First-principles data

## tetragonal GaBP2 (space group #115)
DFT-HSE06 results
calculated minimum vertical band gap: 1.453 eV
orientationally averaged effective hole mass (harmonic average): 0.258 mₑ

## trigonal PtZrHfS6 (space group #156), +0.75% biaxial strain in the (0001) plane
GLLB-SC results
calculated minimum vertical band gap: 1.998 eV

## rhombohedral Al2GaScO6 (space group #160)
GW (G₀W₀@r2SCAN) results
calculated minimum vertical band gap: 5.486 eV

## hexagonal Ga2CuAgO4 (space group #187), -1.2% biaxial strain in the (0001) plane
TASK results
remark: doubtful: the differences between the cells may be largely numerical noise or rounding
calculated minimum vertical band gap: 1.903 eV

## rhombohedral Cd4MgS2Se3 (space group #160), -4.5% uniaxial strain along [0001]
DFT-PBEsol results
calculated minimum vertical band gap: 0.893 eV

## CdIn2GeN4 (space group I-42m)
DFT (LDA) results
calculated minimum vertical band gap: 0.248 eV

## hexagonal AgNaF2 (space group #194)
PBEsol+D3(BJ) results
calculated minimum vertical band gap: 1.705 eV

## monoclinic Hf3Sr2O8 (space group #12), at 1.5 GPa
DFT-HSE06 results
calculated minimum vertical band gap: 6.184 eV

## tetragonal yttrium oxytelluride (Y2O2Te) (space group #139), +0.8% uniaxial strain along [100]
SCAN0 results
calculated minimum vertical band gap: 3.994 eV

## monoclinic Ge2S3Se (space group #6), -2% biaxial strain in the (100) plane
B1WC results
calculated minimum vertical band gap: 1.001 eV

## InGa7Se6S2 (space group P3m1), -2% uniaxial strain along [11-20]
HSEsol+SOC results
calculated minimum vertical band gap: 1.836 eV

## In2GaN3 (space group P-3m1)
DD-r2SCANH results
calculated minimum vertical band gap: 1.692 eV

## monoclinic ZrHfMg2N4 (space group #10), +1.2% biaxial strain in the (010) plane
DFT-HSE06 results
calculated minimum vertical band gap: 2.080 eV

## tetragonal yttrium orthovanadate (YVO4) (space group #141)
mBJ results
calculated minimum vertical band gap: 3.827 eV
lab value: band gap = 3.7 eV (host lattice of activated phosphor)

## hexagonal ZnMg5O6 (space group #187)
DFT-HSE06 results
calculated minimum vertical band gap: 4.599 eV
median photon energy of the optical transitions: 12.47 eV

## monoclinic TaGaSe4 (space group #13)
DFT-r2SCAN results
calculated minimum vertical band gap: 0.823 eV